Relaxed structures from a DFT study of cyclo[CH2CHCHCHCHCH] adsorbed on Ir(100)

They can include metastable forms and reference structures, such as a clean host or a free molecule. Learned potentials proposed many of the starting structures, and made any amorphous part.

A slab (C6H7Ir80), relaxed in rev-vdW-DF2 with the first 48 atoms held:
93
Lattice="10.9144 0 0 0 10.9144 0 0 0 25" pbc="T T F"
Ir 0 0 6
Ir 2.729 0 6
Ir 5.457 0 6
Ir 8.186 0 6
Ir 0 2.729 6
Ir 2.729 2.729 6
Ir 5.457 2.729 6
Ir 8.186 2.729 6
Ir 0 5.457 6
Ir 2.729 5.457 6
Ir 5.457 5.457 6
Ir 8.186 5.457 6
Ir 0 8.186 6
Ir 2.729 8.186 6
Ir 5.457 8.186 6
Ir 8.186 8.186 6
Ir 1.364 1.364 7.929
Ir 4.093 1.364 7.929
Ir 6.822 1.364 7.929
Ir 9.55 1.364 7.929
Ir 1.364 4.093 7.929
Ir 4.093 4.093 7.929
Ir 6.822 4.093 7.929
Ir 9.55 4.093 7.929
Ir 1.364 6.822 7.929
Ir 4.093 6.822 7.929
Ir 6.822 6.822 7.929
Ir 9.55 6.822 7.929
Ir 1.364 9.55 7.929
Ir 4.093 9.55 7.929
Ir 6.822 9.55 7.929
Ir 9.55 9.55 7.929
Ir 0 0 9.859
Ir 2.729 0 9.859
Ir 5.457 0 9.859
Ir 8.186 0 9.859
Ir 0 2.729 9.859
Ir 2.729 2.729 9.859
Ir 5.457 2.729 9.859
Ir 8.186 2.729 9.859
Ir 0 5.457 9.859
Ir 2.729 5.457 9.859
Ir 5.457 5.457 9.859
Ir 8.186 5.457 9.859
Ir 0 8.186 9.859
Ir 2.729 8.186 9.859
Ir 5.457 8.186 9.859
Ir 8.186 8.186 9.859
Ir 1.365 1.364 11.823
Ir 4.094 1.358 11.811
Ir 6.825 1.374 11.83
Ir 9.546 1.366 11.825
Ir 1.355 4.093 11.845
Ir 4.092 4.093 11.811
Ir 6.83 4.092 11.849
Ir 9.551 4.094 11.835
Ir 1.366 6.823 11.822
Ir 4.095 6.827 11.811
Ir 6.829 6.809 11.833
Ir 9.547 6.82 11.827
Ir 6.816 9.55 11.81
Ir 1.372 9.551 11.808
Ir 4.096 9.55 11.813
Ir 9.55 9.55 11.804
Ir 2.742 2.724 13.639
Ir 5.43 2.724 13.642
Ir 2.743 5.462 13.638
Ir 5.429 5.46 13.642
Ir 0.007 8.206 13.63
Ir 2.732 8.189 13.637
Ir 5.457 8.187 13.64
Ir 8.185 8.212 13.633
Ir 0.006 10.896 13.63
Ir 2.732 10.911 13.637
Ir 5.457 10.913 13.64
Ir 8.185 10.89 13.632
Ir 8.189 2.694 13.708
Ir 10.91 2.713 13.685
Ir 0.001 5.474 13.685
Ir 8.186 5.495 13.72
C 8.916 2.86 15.748
C 10.41 2.842 15.759
C 8.242 4.142 15.801
C 8.962 5.391 15.762
C 10.453 5.36 15.765
H 7.204 4.157 16.136
H 10.797 1.915 16.204
H 8.404 2.031 16.249
H 8.475 6.249 16.239
H 10.877 6.271 16.209
H 1.209 4.071 16.281
C 0.114 4.089 16.378
H 10.798 4.091 17.469

A slab (C6H7Ir80), relaxed in rev-vdW-DF2 with the first 48 atoms held:
93
Lattice="10.9144 0 0 0 10.9144 0 0 0 25" pbc="T T F"
Ir 0 0 6
Ir 2.729 0 6
Ir 5.457 0 6
Ir 8.186 0 6
Ir 0 2.729 6
Ir 2.729 2.729 6
Ir 5.457 2.729 6
Ir 8.186 2.729 6
Ir 0 5.457 6
Ir 2.729 5.457 6
Ir 5.457 5.457 6
Ir 8.186 5.457 6
Ir 0 8.186 6
Ir 2.729 8.186 6
Ir 5.457 8.186 6
Ir 8.186 8.186 6
Ir 1.364 1.364 7.929
Ir 4.093 1.364 7.929
Ir 6.822 1.364 7.929
Ir 9.55 1.364 7.929
Ir 1.364 4.093 7.929
Ir 4.093 4.093 7.929
Ir 6.822 4.093 7.929
Ir 9.55 4.093 7.929
Ir 1.364 6.822 7.929
Ir 4.093 6.822 7.929
Ir 6.822 6.822 7.929
Ir 9.55 6.822 7.929
Ir 1.364 9.55 7.929
Ir 4.093 9.55 7.929
Ir 6.822 9.55 7.929
Ir 9.55 9.55 7.929
Ir 0 0 9.859
Ir 2.729 0 9.859
Ir 5.457 0 9.859
Ir 8.186 0 9.859
Ir 0 2.729 9.859
Ir 2.729 2.729 9.859
Ir 5.457 2.729 9.859
Ir 8.186 2.729 9.859
Ir 0 5.457 9.859
Ir 2.729 5.457 9.859
Ir 5.457 5.457 9.859
Ir 8.186 5.457 9.859
Ir 0 8.186 9.859
Ir 2.729 8.186 9.859
Ir 5.457 8.186 9.859
Ir 8.186 8.186 9.859
Ir 1.365 1.365 11.816
Ir 4.073 1.386 11.838
Ir 6.812 1.358 11.806
Ir 9.548 1.359 11.801
Ir 1.378 4.09 11.845
Ir 4.086 4.094 11.842
Ir 6.823 4.092 11.806
Ir 9.561 4.099 11.821
Ir 1.36 6.814 11.841
Ir 4.084 6.813 11.823
Ir 6.829 6.826 11.808
Ir 9.557 6.817 11.828
Ir 1.364 9.549 11.806
Ir 9.541 9.543 11.805
Ir 4.098 9.558 11.809
Ir 6.821 9.551 11.813
Ir 5.455 0.001 13.637
Ir 8.183 0 13.634
Ir 5.484 2.723 13.634
Ir 8.173 2.722 13.624
Ir 10.87 2.679 13.623
Ir 5.501 5.467 13.625
Ir 8.184 5.453 13.638
Ir 2.736 8.223 13.627
Ir 5.46 8.19 13.634
Ir 8.185 8.185 13.636
Ir 10.909 8.2 13.638
Ir 2.723 10.902 13.637
Ir 10.907 10.893 13.626
Ir 0.006 5.419 13.718
Ir 2.722 2.71 13.815
Ir 2.789 5.518 13.755
C 1.835 2.792 15.85
C 0.507 5.008 15.772
C 3.057 4.971 15.843
C 1.811 5.684 15.804
H 10.563 2.994 15.884
C 3.078 3.501 15.851
H 1.821 6.74 16.08
H 1.852 1.763 16.219
H 3.983 3.019 16.23
C 0.564 3.548 16.205
H 3.93 5.489 16.248
H 10.638 5.564 16.307
H 0.501 3.518 17.318
